| formula | case | method | remark | result |
|---|---|---|---|---|
| ZrCp(NMe2)3 adsorbed on bare MgO(100) | undissociated, 0.71 molecules/nm² | HSE06-D3//r2SCAN+rVV10 | not checked against measurements; a bond of the surface opens | adsorption energy (negative if bound) -1.70 eV |
| SiCl3CH2CHCH2 adsorbed on Ni/Si-terminated NiSi(111) | - | r2SCAN+rVV10//rev-vdW-DF2 | the same calculation in rev-vdW-DF2 missed its lab check | adsorption energy (negative if bound) -2.05 eV; formation energy (against CH4(g), SiH4(g), HCl(g) and H2(g)) -1.38 eV |
| Br adsorbed on a freestanding MoS2 monolayer | coverage of 0.72 nm⁻² | HSE06-D3//r2SCAN+rVV10 | not checked against measurements | adsorption energy (negative if bound) -0.73 eV; adsorption energy (against half a free Br2 molecule) 0.43 eV |
| F adatom on Mo(110) | - | rev-vdW-DF2 | this method missed its lab check | adsorption energy (negative if bound) -5.18 eV; formation energy (against HF(g) and H2(g)) -1.29 eV |